First-principles data

Within r2SCAN, the (010) surface of AgCu9 (C2/m) (3.6 Å film) is found to have a ⟨d_NN⟩ of 2.445 Å, a vertical distance between the film's topmost and bottommost nuclei of 2.430 Å and a shortest interatomic distance of 2.416 Å.